DFT results

Formula & Case & Theory & Remark & Result \\
\hline
S substituting for one Si atom at a depth of 4.6 Å in Si/Ti-terminated C54-TiSi2(131) & axes a < b < c & rev-vdW-DF2 & this method missed its lab check on pure metals & E_sub (S from H2S(g) − H2(g), Si to Si(s)) -0.41 eV \\
Pd_Ni in NiAl(100) (Al-terminated, site depth 4.3 Å) & - & rev-vdW-DF2 & this method missed its lab check on pure metals; the clean slab may be magnetic & substitution energy of Pd for Ni relative to solid Pd and ferromagnetic bulk Ni -0.21 eV \\